Calculated properties

| Formula | Space group | Case | Functional | Electron work function [eV] |
|---|---|---|---|---|
| (100) RuSiY surface | P4/nmm | 10.4 Å film | r2SCAN+SOC | 3.66 |